Calculated properties

formula  theory  result
Nb(110) on Ta-ended Ta2N(0001) (ε-Fe2N structure)  r2SCAN+rVV10  interface separation energy 5.52 J m⁻²; W_adh (upper limit 2 × metal surface energy) 4.96 J m⁻²; contact angle 0 °; separation between the metal and substrate slabs 2.35 Å
TiGe2(111) on GeSe(100)  r2SCAN+rVV10  minimum distance across the interface d_min 2.71 Å; dipole potential step across the interface 0.09 eV
ZrS2(0001) on Ag2SiS3(10-1)  r2SCAN+rVV10  work of separation per unit area 0.22 J m⁻²; minimum distance across the interface d_min 2.58 Å; dipole potential step across the interface -0.28 eV
interface of AlAs with Al0.5Ga0.5As0.6875P0.3125 on a (001) GaAs substrate  HSE06 + spin-orbit coupling  CBM of Al0.5Ga0.5As0.6875P0.3125 relative to AlAs 0.108 eV; VBM of AlAs relative to Al0.5Ga0.5As0.6875P0.3125 -0.193 eV; calculated band gap E_g of AlAs 1.971 eV; calculated band gap E_g of Al0.5Ga0.5As0.6875P0.3125 1.886 eV